DFT results

Compound; Symmetry; System; Theory; Result
PdCo₅; R32; -3% [11̄00] uniaxial strain; SCAN; "average DOS within approximately ±0.2 eV of the Fermi level 0.708 states/eV per atom; spin polarisation near the Fermi level -66.04 %; maximum site-projected spin moment 1.895 μB"
V5B2Si; I4/mcm; +1.6% biaxial strain in the (100) plane; LDA; average DOS within approximately ±0.4 eV of the Fermi level 0.508 states/eV per atom
MnCl₂; C2/m; -1% isotropic strain within the (001) plane; LDA; net magnetic moment μ 0.0 Bohr magnetons per atom
Hg₆SeS₂Te₃; P31m; -1.5% isotropic strain within the (101̄0) plane; PBEsol; "strain energy Es 2.468 meV per atom; mean in-plane stress σ∥ (positive = tensile) -0.840 GPa"